Computed values

DFT-r2SCAN run on Ag5Zn2Al5 (C2/m) finished: volume = 16.1 Å³ per atom
r2SCAN+rVV10 run on NaCuCl3 (P-1) finished: volume = 22.4 Å³ per atom
DFT-r2SCAN run on Ni2Cu2Zn (C2/m) finished: volume = 11.3 Å³ per atom
r2SCAN+rVV10 run on K3La2ScS6 (C2/m, monoclinic) finished: volume = 26.7 Å³ per atom